Simulation summary

formula & symmetry & case & method & remark & result \\
\hline
Cu3AsSe4 & I-42m & r2SCAN structure & r2SCAN & - & ballistic conductance per unit area across the (001) plane 0.141 ×10¹⁵ S/m²; ballistic conductance per unit area across the (100) plane 0.160 ×10¹⁵ S/m²; ballistic conductance per unit area across the (110) plane 0.161 ×10¹⁵ S/m²; ballistic conductance per unit area across the (101) plane 0.154 ×10¹⁵ S/m²; ballistic conductance per unit area across the (111) plane 0.157 ×10¹⁵ S/m² \\
the aqueous equilibrium [Zn(C3H3O4)(H2O)5]⁺ ⇌ [Zn(C3H2O4)(H2O)4] + H2O + H⁺ & - & ligand, in any protonation state: malonate & PBE0-D3(BJ)/SMD//B3LYP-D4 with no outer waters and a literature proton hydration energy & the same calculation in ωB97M-V/SMD missed its lab check; the method's mean absolute error on like measurements is 4.1 log units & −log₁₀ K$_a$ (T = 25 °C) 2.0 \\
one zirconium atom on an unsupported 1T-phase PtSe$_2$ monolayer with one selenium vacancy on the upper side & - & - & RPBE on r2SCAN+rVV10 geometries & the same calculation in r2SCAN+rVV10 missed its lab check; a lower state that displaces an atom of the sheet isn't counted & E$_{bind}$ at the most favourable binding site, free-atom reference, positive when bound 6.51 eV; lowest-energy-site energy with respect to an adatom on the pristine monolayer -3.22 eV \\
amorphous SiO2 with 4.1 OH per nm² & - & etch step (*O)2SiF(OH) + HF(g) + H2O(g) → (*O)SiF2(OH) + *OH + H2O(g) (HF breaking the Si-O back bond, with H2O as the proton's relay), at a site where one Si atom starts bonded to F at 1.59, O at 1.59, O at 1.61, O at 1.63 Å, 1.45 nm² cell & transition-state theory on r2SCAN+rVV10 & this method missed its lab check on barriers; one patch of a glass that a learned potential made; one site of one small amorphous model; the products lie above the transition state; the reference surface relaxed to a lower form; the surface is metastable, as it has a lower form & log10 of the unimolecular rate constant in s⁻¹ at 25 °C, intermediate to transition state 6.4; log10 of the unimolecular rate constant in s⁻¹ at 250 °C, intermediate to transition state 9.8; log10 of the unimolecular rate constant in s⁻¹ at 600 °C, intermediate to transition state 11.7 \\
scission of surface-bound CHCCHC into surface-bound CCHC and CH on Ni(111) & - & - & harmonic transition-state theory on RPBE//rev-vdW-DF2 & - & log10(k$_f$/s⁻¹) at 200 °C -0.4; log10(k$_f$/s⁻¹) at 300 °C 1.9; log10(k$_f$/s⁻¹) at 400 °C 3.6; log10 of the reverse rate constant in s⁻¹ at 300 °C, per site at unit coverages 5.5 \\
h-BN & P63/mmc & C on B's site & r2SCAN+rVV10 with HSE06 band edges & such peaks were too low in GaN; this method missed its lab check on levels & emission maximum assuming radiative hole capture by a center of charge 0 3.12 eV \\
polar o-phase Hf$_{0.5}$Zr$_{0.5}$O$_2$ (Pca2_1) doped with Sc on 6.25% of cation sites, with 1.56% of the O sites vacant for charge compensation and a further 1.56% vacant uncompensated & - & fully relaxed, one Hf$_{15}$Zr$_{15}$Sc$_2$O$_{62}$ special quasirandom structure (SQS), single-domain, x_1 along the long axis and x_3 along P, with P referenced to fluorite & LDA & not checked against measurements & d33 piezoelectric coefficient -3.4 pm/V; d31 piezoelectric coefficient -0.5 pm/V; d32 piezoelectric coefficient -2.3 pm/V; d15 piezoelectric coefficient -1.5 pm/V; d24 piezoelectric coefficient 7.9 pm/V; d$_{33}$,f of a substrate-clamped film along the c axis -4.40 pm/V \\
amorphous indium gallium zinc oxide with an atomic ratio of In:Ga:Zn = 1:1:4 & - & Zn atom (bonded to 4 O at 1.95 to 2.06 Å), quenched sample no. 1, free of defects & HSE06 on r2SCAN geometries & such values missed their lab check; a learned potential made the glass; the sign means little, as η is near 1 & C_Q(⁶⁷Zn) 11.7 MHz \\
amorphous phase of InGaZnO$_4$ (3 K/ps quench) & - & O atom (bonded to 2 In and 1 Ga at 1.83 to 2.12 Å), quenched sample no. 7, free of defects & HSE06 on r2SCAN geometries & such values missed their lab check; a learned potential made the glass & electric quadrupole coupling constant C_Q of the O-17 nucleus 5.50 MHz \\
beta-Ga2O3 & C2/m & C on O's site next to Zn on Ga's site, charge +3, at a 4-fold site of Ga and a 3-fold site of O, C1 symmetry, local vibrational mode: the 2nd highest of 3 & r2SCAN & its lab check passed, but had no case like this & wave number within the harmonic approximation 1368 cm-1; harmonic wavenumber ν̃ with the defect's carbon-12 atom replaced by carbon-13 1329 cm-1 \\
vacancy-compensated Y-doped Pca2₁ HfO$_2$, Y on 6.25% of cation sites and vacancies on 1.56% of O sites & - & Hf$_{30}$Y$_2$O$_{63}$ SQS (one configuration), (111) film, in-plane strain -3% biaxial, single domain, long axis labelled 1, polarization axis labelled 3 with its sense taken from the fluorite parent & r2SCAN & not checked against measurements & piezoelectric constant e$_{33}$ -1.70 C m⁻²; piezoelectric constant e$_{31}$ -0.91 C m⁻²; piezoelectric constant e$_{32}$ -1.54 C m⁻²; piezoelectric constant e$_{15}$ -0.08 C m⁻²; piezoelectric constant e$_{24}$ 0.78 C m⁻² \\
Al replacing Ti in the TiN(111)/m-HfO$_2$(001)/TiN(111) MIM stack & - & in the outermost electrode layer at interface 1, site coordinated by 1 Hf, 3 N and 1 O, areal density 6.3×10¹³ cm⁻² & r2SCAN & one site in one model; only its sign was checked against measurements & ΔΦ$_e$, positive for increasing effective work function -0.01 eV \\
monoclinic HfO2 & P21/c & F on O's site next to a vacancy of O, charge 0, spin 1/2, on the O site with 4 Hf at a mean 2.20 Å and the O site with 3 Hf at a mean 2.08 Å, about C1 symmetry, nucleus: O with 4 Hf at 2.11 to 2.25 Å, 3.92 Å from the atom with the most spin & HSE06 & - & isotropic hyperfine interaction with the oxygen-17 nucleus -5.90 MHz; axial component of the ¹⁷O hyperfine tensor, (A∥ − A$_{iso}$)/2 -3.50 MHz; ¹⁷O quadrupole coupling constant -1.40 MHz; η$_Q$ 0.14; local spin population from Voronoi analysis 0.048 electrons; atomic s spin population ρ$_s$ (PAW sphere) 0.001 electrons \\
Mn(CO)⁻ + H dissociation channel of electron attachment to an isolated MnH(CO) molecule & - & - & r2SCAN-D4//ωB97X-D3(BJ) & not checked against measurements & reaction threshold energy from thermochemistry at 0 K 2.18 eV \\
cubic GaAs (gallium(III) arsenide) & F$\bar{4}$3m, #216 & glide on (111) with slip vector 1/6[11$\bar{2}$], slip between the narrowly spaced planes (glide set), biaxial in-plane strain of −2% & LDA on r2SCAN geometries & not checked against measurements & unstable stacking fault energy γ$_{usf}$ with relaxation only normal to the slip plane 1443 mJ/m²; generalised stacking fault energy at complete slip, with relaxation restricted to the normal direction 36.2 mJ/m² \\
gaseous B(GeH3)Cl2 & - & name: dichloro(germyl)borane & ωB97M-V//ωB97X-D3(BJ) & - & rms radius of the orbital vacated by ionization without geometry relaxation 2.0 Å \\